Calculated properties

Ir3Sn7 (Im-3m, #229) by r²SCAN → reflectivity (450 nm) 53 %, reflectivity (550 nm) 53 %, reflectivity (633 nm) 49 %, reflectivity (650 nm) 49 %
Hf6AuSn2 (P-62m, #189) by r²SCAN → formation energy from the elements -0.4 eV atom⁻¹
Na2PbUS4 (P2/m) by HSE06 → theoretical band gap E_g 2.3 eV
Li6Ge2O7 (P21/c, #14) by r²SCAN → stiffness matrix element C46 0.2 GPa